Task: estimate the transition-state theory on ωB97M-V//r2SCAN+rVV10 result for the reaction O-H* + O-HfCl3* → (O)2HfCl2* + HCl (later ligand exchange; following O-H* + HfCl4 → O-HfCl3* + HCl; the grafted Hf is bonded to two O and one OH of the surface; one surface proton has also moved) on hydroxylated m-HfO<sub>2</sub>(001) (7.6 bridging OH nm⁻²) (1.06 nm² cell) (remark: r2SCAN+rVV10 missed its lab check on barriers; may be largely strain; the products lie above the transition state; the saddle may be that of another motion).
Answer: log10 of the rate constant in s⁻¹ at 100 °C -6.8, log10 of the rate constant in s⁻¹ at 200 °C -2.5, log10 of the rate constant in s⁻¹ at 300 °C 0.4 and log10 of the rate constant in s⁻¹ at 400 °C 2.4

Task: estimate the transition-state theory on HSE06-D3(BJ)//r2SCAN+rVV10 result for the reaction GeH4(g) → GeH3* + H* (dissociative adsorption) at two bonded surface atoms (bare Si and bare Si) on otherwise H-covered Si(110) (1.25 nm² cell) (remark: r2SCAN+rVV10 missed its lab check on barriers).
Answer: log10 of the surface reaction rate constant in s⁻¹, starting from the adsorbed state, at 800 °C 10.2 and log10 of the surface reaction rate constant in s⁻¹, starting from the adsorbed state, at 1000 °C 10.5

Q: What does transition-state theory on HSE06-D3(BJ)//r2SCAN+rVV10 give for the reaction H* + H* → H2(g) (recombinative desorption) at neighbouring atoms of two dimers in one row (Ge-H and Ge-H) on H-covered Ge(001)-2×1, strained by +1.5% in its plane (2.64 nm² cell) (remark: r2SCAN+rVV10 missed its lab check on barriers)?
A: The log10 of the rate constant in s⁻¹ at 300 °C is -1.6, the log10 of the rate constant in s⁻¹ at 400 °C is 0.6 and the log10 of the rate constant in s⁻¹ at 500 °C is 2.3.

Task: estimate the transition-state theory on r2SCAN+rVV10 result for the reaction O-H* + O-AlCl2* → (O)2AlCl* + HCl (later ligand exchange; following O-H* + AlCl3 → O-AlCl2* + HCl; the grafted Al is bonded to one O and one OH of the surface) on α-cristobalite SiO2(101) with 4.9 single silanols per nm² (1.63 nm² cell) (remark: this method missed its lab check on barriers; a lower path may exist; the products lie above the transition state).
Answer: log10 of the rate constant in s⁻¹ at 100 °C -2.7, log10 of the rate constant in s⁻¹ at 200 °C 0.7, log10 of the rate constant in s⁻¹ at 300 °C 2.9 and log10 of the rate constant in s⁻¹ at 400 °C 4.5

Task: estimate the transition-state theory on RPBE//r2SCAN+rVV10 result for the reaction O-H* + Hf(NMe2)4 → O-Hf(NMe2)3* + HNMe2 (first ligand exchange) on hydroxylated wurtzite ZnO(0001) with 5.6 bridging OH/nm² (1.08 nm² cell) (remark: r2SCAN+rVV10 missed its lab check on barriers; the polar slab has an unscreened field).
Answer: log10 of the surface reaction rate constant in s⁻¹, starting from the adsorbed state, at 100 °C 10.7, log10 of the surface reaction rate constant in s⁻¹, starting from the adsorbed state, at 200 °C 11.1, log10 of the surface reaction rate constant in s⁻¹, starting from the adsorbed state, at 300 °C 11.4 and log10 of the surface reaction rate constant in s⁻¹, starting from the adsorbed state, at 400 °C 11.5

Task: estimate the transition-state theory on ωB97M-V//r2SCAN+rVV10 result for the reaction PH2* → PH* + H* (decomposition of an adsorbed fragment; the group's H moves to a surface As atom that is three or more bonds from its site, and its P atom bonds to a surface Ga atom that is two bonds from its site) at two bonded surface atoms (Ga-PH2 and As-H) on otherwise clean GaAs(110) (1.35 nm² cell) (remark: r2SCAN+rVV10 missed its lab check on barriers).
Answer: log10 of the rate constant in s⁻¹ at 400 °C -4.5, log10 of the rate constant in s⁻¹ at 550 °C -1.5 and log10 of the rate constant in s⁻¹ at 700 °C 0.6

Q: What does transition-state theory on rev-vdW-DF2//r2SCAN+rVV10 give for the reaction C5H5* + H* → CpH (ligand's removal by adsorbed hydrogen; following CpH → C5H5* + H*) on bare Ir(111) (1.02 nm² cell) (remark: not checked against measurements; the products lie above the transition state)?
A: The log10 of the rate constant in s⁻¹ at 100 °C is 1.4, the log10 of the rate constant in s⁻¹ at 200 °C is 3.8, the log10 of the rate constant in s⁻¹ at 300 °C is 5.4 and the log10 of the rate constant in s⁻¹ at 400 °C is 6.5.

Task: estimate the transition-state theory on RPBE//r2SCAN+rVV10 result for the etch step (*C)3Si(OH) + HF(g) + H2O(g) → (*C)3SiF + H2O(g) + H2O(g) (HF replacing OH, with H2O as the proton's relay) on SiC (4H polytype, (0001) surface, one OH on every top Si) (0.98 nm² cell) (remark: r2SCAN+rVV10 missed its lab check on barriers; on the hexagonally stacked one of this polytype's two terraces).
Answer: log10 k (k in s⁻¹, reaction from the adsorbed state, 25 °C) -27.1 and log10 k (k in s⁻¹, reaction from the adsorbed state, 250 °C) -10.9

Q: What does transition-state theory on rev-vdW-DF2//r2SCAN+rVV10 give for the reaction SiHCl* → Si* + HCl(g) (elimination from an adsorbed fragment; the group's Cl leaves with one of its own H atoms) bridging neighbouring atoms of two dimers in one row (Ge and Ge) on Ge-monolayer-covered Si(001)-(2×1), H-terminated except at the reaction site (2.36 nm² cell) (remark: not checked against measurements)?
A: The log10 of the rate constant in s⁻¹ at 400 °C is -4.3, the log10 of the rate constant in s⁻¹ at 600 °C is -0.1, the log10 of the rate constant in s⁻¹ at 800 °C is 2.6 and the log10 of the rate constant in s⁻¹ at 1000 °C is 4.4.

Q: What does transition-state theory on rev-vdW-DF2//r2SCAN+rVV10 give for the reaction SiHCl3(g) → SiHCl2* + Cl* (dissociative adsorption) at the two atoms of one dimer (bare Si and bare Si) on (001)-(2×1) surface of Si<sub>0.75</sub>Ge<sub>0.25</sub> strained to silicon (−1.0%), hydrogen-terminated away from the reaction site (2.36 nm² cell) (remark: r2SCAN+rVV10 missed its lab check on barriers; one random arrangement of the alloy)?
A: The log10 of the surface reaction rate constant in s⁻¹, starting from the adsorbed state, at 800 °C is 10.8 and the log10 of the surface reaction rate constant in s⁻¹, starting from the adsorbed state, at 1000 °C is 11.0.

Q: What does transition-state theory on HSE06-D3(BJ)//r2SCAN+rVV10 give for the reaction SiH3CH3(g) → SiH2CH3* + H* (dissociative adsorption) at the two atoms of one dimer (bare Si and bare Si) on clean Si(001)-2×1, with one Sb atom in the nearest like top site that isn't bonded to the site (2.36 nm² cell) (remark: r2SCAN+rVV10 missed its lab check on barriers)?
A: The log10 of the surface reaction rate constant in s⁻¹, starting from the adsorbed state, at 800 °C is 10.7 and the log10 of the surface reaction rate constant in s⁻¹, starting from the adsorbed state, at 1000 °C is 10.9.

Task: estimate the transition-state theory on ωB97M-V//r2SCAN+rVV10 with a CCSD(T) cluster correction result for the reaction N-SiCl3* + N2H4 → N-SiCl2(NHNH2)* + HCl (co-reactant's ligand exchange; following N-H* + SiCl4 → N-SiCl3* + HCl; the grafted Si is bonded to one NH of the surface) on β-Si<sub>3</sub>N<sub>4</sub>(0001) surface with 6.0 NH<sub>2</sub>/nm² and 6.0 NH/nm² (1.50 nm² cell) (remark: r2SCAN+rVV10 missed its lab check on barriers; the products lie above the transition state).
Answer: log10 of the surface reaction rate constant in s⁻¹, starting from the adsorbed state, at 300 °C 7.0 and log10 of the surface reaction rate constant in s⁻¹, starting from the adsorbed state, at 400 °C 7.9

Task: estimate the transition-state theory on rev-vdW-DF2//r2SCAN+rVV10 result for the reaction C (adatom) + Si (top layer) → C (top layer) + Si (adatom) (an adatom's exchange into the top layer) on clean (2×1)-reconstructed Si<sub>0.5</sub>Ge<sub>0.5</sub>(001) under −2.0% epitaxial strain, matched to Si (2.36 nm² cell) (remark: not checked against measurements; one random arrangement of the alloy).
Answer: log10 of the rate constant in s⁻¹ at 400 °C 6.2, log10 of the rate constant in s⁻¹ at 600 °C 7.8, log10 of the rate constant in s⁻¹ at 800 °C 8.8 and log10 of the rate constant in s⁻¹ at 1000 °C 9.5

Task: estimate the transition-state theory on HSE06-D3(BJ)//r2SCAN+rVV10 result for the reaction CH3* + H* → CH4(g) (recombinative desorption) at two bonded surface atoms (Ga-CH3 and N-H) on otherwise unpassivated Al<sub>0.25</sub>Ga<sub>0.75</sub>N(10-10) surface (1.29 nm² cell) (remark: r2SCAN+rVV10 missed its lab check on barriers; one random arrangement of the alloy).
Answer: log10 of the rate constant in s⁻¹ at 700 °C 0.7, log10 of the rate constant in s⁻¹ at 900 °C 2.8 and log10 of the rate constant in s⁻¹ at 1100 °C 4.3

Task: estimate the transition-state theory on HSE06-D3(BJ)//r2SCAN+rVV10 result for the etch step *Zr + *OH + HCl(g) → *Zr-Cl + H2O(g) (HCl turning OH into H2O; once the site has reacted with 1 HCl) on unmodified (-111) face of monoclinic-phase ZrO<sub>2</sub> (1.33 nm² cell) (remark: not checked against measurements; the products lie above the transition state).
Answer: log10 of the surface reaction rate constant in s⁻¹ at 25 °C, from the adsorbed state 11.5, log10 of the surface reaction rate constant in s⁻¹ at 250 °C, from the adsorbed state 11.9 and log10 of the surface reaction rate constant in s⁻¹ at 600 °C, from the adsorbed state 12.1

Task: estimate the transition-state theory on RPBE//r2SCAN+rVV10 result for the etch step *MoI2 + *I → MoI3(g) (the Mo is an adatom, and takes I from the terrace) on Mo(110) with 0.9 I per nm² on its terrace (1.12 nm² cell) (remark: not checked against measurements; the products lie above the transition state).
Answer: log10 of the rate constant for crossing the barrier (in s⁻¹) at 25 °C 6.7, log10 of the rate constant for crossing the barrier (in s⁻¹) at 250 °C 9.1 and log10 of the rate constant for crossing the barrier (in s⁻¹) at 600 °C 10.4